Computed values

LDA run on Rh2Nb2AsP (space group P2_1/m, monoclinic) (remark: doubtful: it includes the strain energy of another functional's geometry) finished: energy relative to the composition-weighted average of NbRhP and NbRhAs in their Pnma forms = -1.396 meV/atom